DFT results

CaSiBr (P-3m1) / LDA / density 3.37 g/cm³ / states at Fermi level 0.23 per eV per atom
trigonal GeAsSe (P-3m1, trigonal) / r2SCAN+rVV10 / density 5.50 g/cm³ / energy above competing phases 49 meV/atom / cohesive energy 3.43 eV/atom / states at Fermi level 0.03 per eV per atom; vs experiment: GeAsSe (orthorhombic): density = 5.03 g/cm³ (calculated from X-ray cell)